Formula  Space group  System  Theory  Remark  E_form (EF at midgap) [eV]
ordered BaHf0.5Ti0.5O3  P4mm  oxygen-site fluorine (FO), 1b site (0.5, 0.5, 0.96), under growth conditions most favorable to the defect  r2SCAN with HSE06 band edges  further charges may be stable  -1.43